Simulation summary

Within r2SCAN+D3(BJ)-ATM, CuAlTi2O6 [R3] (-2.25% biaxial strain in the (0001) plane) (remark: doubtful) is found to have an εs of 24.
Within PBE, rhombohedral SnMg2SiO6 [#146] (+3.6% uniaxial strain along [0001], other dimensions held) is found to have an εs of 12.
tetragonal ordered Sn0.5Ge0.5Se2 [#82] was studied in PBE, where its εs equals 11.
tetragonal SiGe2N4 [#122] (-1% biaxial strain in the (001) plane) was studied in PBEsol, where its εs equals 11.
Experimentally, InP (zincblende, F-43m) at ambient pressure has a static permittivity of 12.61 (infrared reflectance oscillator fit). hexagonal indium monophosphide [#186] (at 10 GPa) was studied in LDA (remark: doubtful), where its εs equals 12.
Within PBE, cubic lithium cesium chromate [#216] is found to have an εs of 8.
tetragonal CdKCsSe2 [#115] was studied in PBEsol (remark: doubtful), where its εs equals 11.
Experimentally, KNbO3 (perovskite, Amm2) has a static permittivity of 700 (298 K). rhombohedral KNbO3 [R3m] was studied in PBEsol, where its εs equals 46.
cubic calcium fluoride hydride [#216] was studied in PBEsol, where its εs equals 9.
Within PBEsol, La2YLuO6 [P3m1] is found to have an εs of 22.
trigonal Mg6S5Te [#156] was studied in PBEsol (remark: doubtful), where its εs equals 7.
tetragonal ordered Ga0.5Al0.5N [#123] (+1.6% biaxial strain in the (001) plane) was studied in PBEsol, where its εs equals 38.